With HSE06 on r²SCAN geometries, we obtain for an O atom (bonded to 1 Ga and 2 Zn; 3.83 Å from the defect) at an O vacancy holding one H (charge +1; as H on metal; the missing O was bonded to 2 In, 1 Ga and 1 Zn; nearest metals Ga at 1.8 Å, Zn at 2.0 Å, In at 2.5 Å, In at 3.1 Å and In at 3.7 Å) in amorphous InGaZnO4 of low density (5.24 g/cm³) (remark: such values missed their lab check; a learned potential made the glass) a C_Q (e²qQ/h) of ¹⁷O of 5.05 MHz.